{"formula": "Cu2Hg2N", "sg": "P4/mmm", "xc": "PET-OMat-S (machine-learned potential)", "elastic constant C11 [GPa]": 174.9, "elastic constant C12 [GPa]": 112.6, "elastic constant C13 [GPa]": 29.46, "elastic constant C33 [GPa]": 37.13, "elastic constant C44 [GPa]": -0.68}
{"formula": "beta-Hf", "xc": "DFT (PBE)", "remark": "doubtful: the cell is unstable against strain in DFT", "elastic constant C11 [GPa]": 76.64, "elastic constant C12 [GPa]": 115.2, "elastic constant C44 [GPa]": 54.62}
{"formula": "KNa2CuO2", "sg": "I4mm", "xc": "DFT (PBEsol)", "elastic constant C11 [GPa]": 76.35, "elastic constant C12 [GPa]": 14.17, "elastic constant C13 [GPa]": 35.06, "elastic constant C33 [GPa]": 51.38, "elastic constant C44 [GPa]": -0.74}
{"formula": "AuVO2", "sg": "R-3m", "xc": "PET-OMat-S (machine-learned potential)", "elastic constant C11 [GPa]": -0.39, "elastic constant C12 [GPa]": 288.4, "elastic constant C13 [GPa]": 0.95, "elastic constant C33 [GPa]": 23.69, "elastic constant C44 [GPa]": 2.45}